orthorhombic K2GeAs2 [Ibam]
functional: r2SCAN+rVV10
relative coherence contribution to the lattice thermal conductivity at 300 K (dispersion-corrected r2SCAN): 7 %
r2SCAN+vdW average phonon linewidth-to-frequency ratio at 300 K: 3.0 %
phonon MFP at 50% of cumulative κ_L at 300 K from the Boltzmann transport equation with r2SCAN: 17.4 nm
r2SCAN-BTE orientationally averaged lattice thermal conductivity at 300 K in the isotopically pure limit: 1.50 W/m-K
four-phonon scattering fraction for heat-carrying modes at 300 K from the Boltzmann transport equation with r2SCAN: 13 %
maximum directional lattice thermal conductivity at 300 K from the Boltzmann transport equation with r2SCAN: 2.50 W/m-K